Calculated properties

| crystal | space group | method | volume [Å³ per atom] |
|---|---|---|---|
| tetragonal YMnNiSi2 (yttrium manganese nickel silicide) | P4/nmm, no. 129 | r²SCAN | 16 |
| monoclinic Bi2IrO5 (bismuth iridium oxide) | C2/c, no. 15 | r2SCAN+rVV10 | 14 |
| OsSbTe | P21/c | r2SCAN+rVV10 | 22 |
| triclinic HfO(NO3)2 (hafnium dinitrate oxide) | P-1, no. 2 | r2SCAN+rVV10 | 12 |